Calculated properties

[r2SCAN] 3C-SiC:ClV⁺ with strain (%) = (+2, 0, −2): ZPL position = 0.8921 eV, Huang-Rhys coupling constant S = 3.22, radiative time constant τ_R = 104 ns
[r2SCAN+rVV10] half-Heusler TiPtSn in F-43m: magnetization M = 0.00 Bohr magnetons per atom